{"compound": "TiIrGe", "space_group": "Pnma, #62", "method": "PBEsol", "volume [Å³/atom]": 15.0}
{"compound": "NbW3S6Se2", "space_group": "P-6m2, #187", "system": "neutral W interstitial (W_i), 36-atom cell", "method": "rVV10", "density of states within about 0.4 eV of the Fermi level [states/eV per atom]": 0.241}
{"compound": "Ti5Pd3", "space_group": "P4/mmm, #123", "system": "neutral missing Pd atom (VPd) (site 2 of 2), 32-atom cell", "method": "MS1", "density of states within about 0.4 eV of the Fermi level [states/eV per atom]": 0.896}
{"compound": "CuF3", "system": "O substituting for F in a sheet, 1 in 24", "method": "PBEsol", "net spin moment of the cell [μB]": 17, "largest spin moment on one atom [μB]": 1.250}
{"compound": "Co2AuTe4", "space_group": "I41/amd", "method": "r2SCAN+SOC", "density of states within about 0.4 eV of the Fermi level [states/eV per atom]": 0.327}
{"compound": "Pt8ZrSn7", "space_group": "P-6m2, #187", "system": "far pair", "method": "rev-vdW-DF2", "density of states within about 0.4 eV of the Fermi level [states/eV per atom]": 0.451}
{"compound": "BaMoO3", "space_group": "P63/mmc, #194", "system": "neutral Mo interstitial (Mo_i), 40-atom cell, from the pure elements", "method": "HSE06", "remark": "doubtful: it includes the strain energy of another functional's geometry", "formation energy [eV]": 5.43}
{"compound": "Pb3CdSn2S6", "space_group": "P-1, #2", "system": "neutral Cd-on-Sn antisite (CdSn), 36-atom cell, from the pure elements", "method": "r²SCAN", "remark": "doubtful: it includes the strain energy of another functional's geometry", "formation energy [eV]": -0.56}
{"compound": "CuRhF6", "space_group": "R-3, #148", "system": "neutral H in an interstitial position (H_i), 32-atom cell", "method": "PBEsol", "net spin moment of the cell [μB]": 7, "largest spin moment on one atom [μB]": 0.767}
{"compound": "MgAg2TiS4", "space_group": "I-4, #82", "system": "As dopant on a S site (AsS), 1 in 16", "method": "LDA", "remark": "doubtful: it includes the strain energy of another functional's geometry", "substitution energy [eV]": 2.62}
{"compound": "K3BP2(110) slab", "space_group": "C2/c, #15", "system": "6.2 Å film", "method": "LDA", "electron affinity [eV]": 1.88}
{"compound": "Ba4IrCuZn2", "space_group": "P-6m2", "system": "(11-20) surface, 4.4 Å film", "method": "r²SCAN", "theoretical band gap [eV]": 0.00}
{"compound": "Li4NbFe3O12", "space_group": "P2, #3", "method": "LDA+U", "remark": "not the ground state", "largest spin moment on one atom [μB]": 2.801}
{"compound": "Co3Si", "space_group": "P63/mmc, #194", "system": "Ag dopant on a Co site (AgCo), 1 in 18", "method": "r²SCAN", "density of states within about 0.4 eV of the Fermi level [states/eV per atom]": 1.096}
{"compound": "TaWMo2", "space_group": "Imm2", "system": "neutral W-on-Mo antisite (next to 2 Mo, 4 Ta and 2 W), 36-atom cell", "method": "r²SCAN", "density of states within about 0.4 eV of the Fermi level [states/eV per atom]": 0.433}
{"compound": "Nb5WC3N3", "space_group": "P3m1, #156", "method": "HSE06", "density of states within about 0.4 eV of the Fermi level [states/eV per atom]": 0.292}